Simulation summary

[RPBE ΔSCF on r2SCAN+rVV10 geometries] bare Cu(111), surface Cu atom (bonded to 9 Cu, and to Sn of the adsorbate; 0.1 Å below the adsorbate-free surface's top heavy atom) beside reacted SnI4 (split into I2Sn (on Cu) and 2 × I (on Cu)), coverage 1.14 per nm² (remark: its lab check passed, but had no case like this; other products may be lower): BE(Cu 2p3/2) relative to the Fermi edge with single-line experimental calibration = 933.03 eV, Cu 2p3/2 CLS relative to the substrate component = 0.22 eV